Computed values

* HfSn4S6Se4 (P3m1), +1.5% biaxial strain in the (0001) plane: r²SCAN+D3(BJ) energy relative to the unstrained structure 5.009 meV atom⁻¹, average in-plane stress (σ_xx + σ_yy)/2 (tensile > 0) 2.162 GPa
* rhombohedral GeTe, uniaxial [11-20] strain of +2%: WC energy relative to the unstrained structure 2.381 meV atom⁻¹, σ_uniaxial (tensile > 0) 1.533 GPa
* ordered AlP₀.₅As₀.₂₅Sb₀.₂₅ (Amm2, no. 38), -0.75% (001) biaxial strain: DFT-LDA energy relative to the unstrained structure 0.915 meV atom⁻¹, average in-plane stress (σ_xx + σ_yy)/2 (tensile > 0) -0.861 GPa
* ordered Sn₀.₅Ge₀.₅Se₀.₇₅Te₀.₂₅ (Pm, no. 6), uniaxial ε_[010] = +4.5%, ε_⊥ = 0: rVV10 energy relative to the unstrained structure 10.54 meV atom⁻¹, σ_uniaxial (tensile > 0) 2.499 GPa
* LaPdSi (P-6m2, no. 187), uniaxial [1-100] strain of -2.4%: PET-MAD-S 1.6 (machine-learned potential) energy relative to the unstrained structure 2.665 meV atom⁻¹, σ_uniaxial (tensile > 0) -1.670 GPa
* B3 BeTe, uniaxial [001] strain of +1.5%: r2SCAN meta-GGA energy relative to the unstrained structure 1.268 meV atom⁻¹, σ_uniaxial (tensile > 0) 1.218 GPa
* Mg₃BN₃ (P4/mmm, no. 123), ε_biax = -3% in the (001) plane, all other strains zero: r2SCAN meta-GGA energy relative to the unstrained structure 21.54 meV atom⁻¹, average in-plane stress (σ_xx + σ_yy)/2 (tensile > 0) -11.35 GPa
* AgAl4 (R-3m), +1% uniaxial strain along [11-20]: r2SCAN meta-GGA energy relative to the unstrained structure 0.631 meV atom⁻¹, σ_uniaxial (tensile > 0) 1.331 GPa